Crystal & System & Theory & Remark & Number of free carriers per dopant in the host's bands \\
\hline
β-Ga$_2$O$_3$ (C2/m) with 4.17% B occupancy of the Ga sublattice (N_B = 1.6×10²¹ cm⁻³) & ordered neutral dopants, site CN = 4 (O neighbors), undoped-host lattice (r2SCAN), site sym. m, w/o SOC & HSE06 on r2SCAN geometries & not checked against measurements; another form is close in energy, and other methods may prefer it & 0.00 \\
bulk InP (F-43m) in which 1.56% of the phosphorus sites are occupied by oxygen (impurity density 3.1×10²⁰ cm⁻³) & regular array of uncharged dopant atoms, r2SCAN+rVV10-optimized cell of the undoped host, spin-orbit effects omitted & LAK on r2SCAN geometries & not checked against measurements; one dopant per cell can't show mixed charge states & 0.00 \\